At the r2SCAN+rVV10 level, a Cl atom (bonded to Si; accepting 2 H bonds from O; Cl-Si 2.39 Å) of intact adsorbed SiH2Cl2 on OH-terminated MgO(111) with a bridging OH density of 13.1 nm⁻² (coverage 1.09 per nm²) (remark: at best metastable, as a reacted form is lower; a bond of the surface opens) shows a shortest hydrogen-bond length from H to its acceptor (accepted from O) of 2.20 Å and a height above the adsorbate-free surface's top heavy atom of 2.7 Å.